monoclinic InGaZnO4 (space group P2/m), complex of a missing oxygen atom and oxygen-site nitrogen, with its cations ordered, on the O site with 2 Ga + 2 Zn neighbours at a mean 1.99 Å and the O site with 2 Ga + 2 Zn neighbours at a mean 2.03 Å, net spin 1 μB at charge 0 and 0 μB at charge -1 / r2SCAN (remark: one charge is never the lowest (negative U); one charge would lose its carrier to a band; such barriers missed their lab check, and real ones can be far lower) / classical thermal barrier for electron capture from the 1D configuration-coordinate model, starting charge state 0: 0.26 eV
quartz (SiO2) (space group P3221), oxygen-site phosphorus, net spin 1 μB at charge 0 and 0 μB at charge -1 / r2SCAN (remark: such barriers missed their lab check, and real ones can be far lower) / classical thermal barrier for electron capture from the 1D configuration-coordinate model, starting charge state 0: 0.66 eV / Marcus activation energy for electron capture by the defect in charge state 0: 0.63 eV / nonradiative hole capture barrier in the Marcus approximation, charge state -1 before capture: 2.43 eV
diamond cubic Si, complex of a silicon interstitial and substitutional tin, net spin 1 μB at charge +1 and 0 μB at charge 0, in a metastable form at charge +1 / r2SCAN (remark: one charge is never the lowest (negative U); it has rearranged away from the named sites; the pair isn't bound at some charges; one vibration describes it poorly; such barriers missed their lab check, and real ones can be far lower) / ΔEb for hole capture, q = 0 (classical, from potential energy curves along the configuration coordinate): 0.01 eV
monoclinic HfO2, hafnium-site technetium, net spin 2 μB at charge +1 and 3 μB at charge 0 / HSE06 (remark: the host also self-traps holes; from an extrapolated curve; such barriers missed their lab check, and real ones can be far lower) / ΔEb for hole capture, q = 0 (classical, from potential energy curves along the configuration coordinate): 0.10 eV
wurtzite GaN, titanium interstitial, net spin 1 μB at charge +3 and 2 μB at charge +2 / DD-r2SCAN (remark: one vibration describes it poorly; from an extrapolated curve; such barriers missed their lab check, and real ones can be far lower) / classical thermal barrier for electron capture from the 1D configuration-coordinate model, starting charge state +3: 0.17 eV / ΔEb for hole capture, q = +2 (classical, from potential energy curves along the configuration coordinate): 1.84 eV
m-ZrO2, zirconium-site rhodium, net spin 2 μB at charge +1 and 1 μB at charge 0 / DD-r2SCAN (remark: the host also self-traps holes; such barriers missed their lab check, and real ones can be far lower) / ΔEb for hole capture, q = 0 (classical, from potential energy curves along the configuration coordinate): 0.16 eV / nonradiative hole capture barrier in the Marcus approximation, charge state 0 before capture: 0.07 eV
beta-Si3N4 (space group P63/m), Si on N's site, on the N site with 3 Si neighbours at a mean 1.74 Å, net spin 1 μB at charge 0 and 0 μB at charge -1, in a metastable form at charge 0 / HSE06 (remark: one charge is never the lowest (negative U); such barriers missed their lab check, and real ones can be far lower) / classical thermal barrier for electron capture from the 1D configuration-coordinate model, starting charge state 0: 1.54 eV / Marcus activation energy for electron capture by the defect in charge state 0: 1.09 eV / nonradiative hole capture barrier in the Marcus approximation, charge state -1 before capture: 0.44 eV
tetragonal HfSiO4 (space group I41/amd), missing hafnium atom, net spin 1 μB at charge -3 and 0 μB at charge -4 / HISS (remark: one charge is never the lowest (negative U); the carrier changes its orbital on the way; from an extrapolated curve; such barriers missed their lab check, and real ones can be far lower) / ΔEb for hole capture, q = -4 (classical, from potential energy curves along the configuration coordinate): 0.18 eV